| Formula | Symmetry | Case | Method | Remark | Result |
|---|---|---|---|---|---|
| TiCrCo4 | F-43m | -1.5% biaxial strain parallel to (001) | PW91 | - | computed electronic band gap 0.00 eV |
| BiVO2Se2 | P-6m2 | - | PBE+D3(BJ) | doubtful | mean density of states in a window of roughly ±0.2 eV centred on EF 0.565 states/eV per atom |